Computed values

Formula, Symmetry, Case, Functional, Remark, Formation enthalpy [eV]
Ga7Fe5Zr, Cm, "neutral antisite zirconium on the iron sublattice (next to 4 Fe and 6 Ga), 26-atom host supercell, chemical potentials taken from the elemental phases", hybrid DFT (HSE06), doubtful: it includes the strain energy of another functional's geometry, 1.2
Ga4Zn3Ba, P4/mmm, "neutral missing barium atom, 32-atom host supercell, chemical potentials taken from the elemental phases", hybrid DFT (HSE06), doubtful: it includes the strain energy of another functional's geometry, 3.3
Pd2F5, P-1, "neutral missing palladium atom (site 2 of 2), supercell size: 28 atoms, chemical potential limit: F-rich", hybrid DFT (HSE06), doubtful: it includes the strain energy of another functional's geometry, -3.4
RhIr, R-3m, "neutral missing iridium atom, supercell size: 32 atoms, chemical potential limit: Rh-rich", r2SCAN+D3(BJ)-ATM, doubtful, 1.8
Cd2SSe, R3m, "neutral missing cadmium atom (site 4 of 8), 48-atom host supercell, chemical potentials taken from the elemental phases", DFT-PBEsol, -, 3.4
Mg2CaAsSb, P3m1, "neutral antisite magnesium on the calcium sublattice, 45-atom host supercell, chemical potentials taken from the elemental phases", optB88-vdW, doubtful: it includes the strain energy of another functional's geometry, 1.9
Sn5Ge11, P-4m2, "neutral missing tin atom (site 2 of 3), supercell size: 32 atoms, chemical potential limit: Sn-rich", DFT (r2SCAN), -, 2.8
Rh5NiIn6, P2/m, "neutral Rh vacancy (site 2 of 3), 24-atom cell, from the pure elements", MACE-MPA-0 (machine-learned potential), doubtful, 0.7